1. Cd4STe3 (Pmm2): PBEsol+D3 ΔEf -0.4 eV/atom
2. Sc₂Ru₃Fe₃C₂ (P-4m2): revPBE ΔEf -0.2 eV/atom
3. CaPb₂TeO₆ (Fm-3m): GGA-PBE ΔEf -1.5 eV/atom
4. Sc4SeTe5 (R-3m): MACE-MPA-0 (machine-learned potential) (remark: doubtful: it includes the strain energy of another functional's geometry) ΔEf -1.3 eV/atom
5. La₂GaScO₆ (P4/mmm): DFT-LDA ΔEf -3.4 eV/atom
6. ZrTaC2 (R-3m): r²SCAN (remark: doubtful: it includes the strain energy of another functional's geometry) ΔEf -0.9 eV/atom
7. YAlN₂ (P4/mmm): r²SCAN ΔEf -1.2 eV/atom
8. zinc indium selenide (Aem2): GGA-PBE (remark: doubtful: it includes the strain energy of another functional's geometry) ΔEf -0.6 eV/atom